## Lu2S3 [Pnma], on the lattice of Sb2S3
optB88-vdW results
theoretical band gap: 1.65 eV
measured: unstrained Lu2S3 (corundum, R-3c): band gap 3.18 eV